CuF(ads) on Cu(111) by detailed balance with unit sticking on rev-vdW-DF2 (remark: this method missed its lab check on binding energies) -> log10 of the desorption rate constant in s⁻¹ (200 °C) -9.3, log10 of the desorption rate constant in s⁻¹ (300 °C) -5.0, log10 of the desorption rate constant in s⁻¹ (400 °C) -2.0
W(CO)6 on Si(100)-(2×1) where every dimer carries one OH on one atom and one H on the other, the OH always on the same side of the row, molecularly adsorbed at 0.85 per nm² by r²SCAN+rVV10 -> deformation energy of the surface 0.07 eV, deformation energy of the adsorbate 0.02 eV, interaction energy of the deformed adsorbate and surface -0.57 eV, nonlocal dispersion term of the adsorption energy -0.41 eV
bare Ru(0001) surface, reaction Ta(NMe2)5 → Ta(NMe2)4* + NMe2* (dissociative adsorption), surface cell area 1.01 nm² by r²SCAN+rVV10 -> zero-point correction to the adsorption energy before reaction -0.05 eV
AlMe2Cl adsorbed on dried amorphous SiO2, with strained, exposed Si and 1.4 free OH per nm², coverage 0.69 per nm², intact by r²SCAN+rVV10 (remark: this method missed its lab check; one small patch, and a learned potential made the glass; the surface is metastable, as it has a lower form; at best metastable, as a reacted form is lower in r2SCAN+rVV10) -> adsorption energy (against half a free [AlMe2Cl]2 molecule) -1.07 eV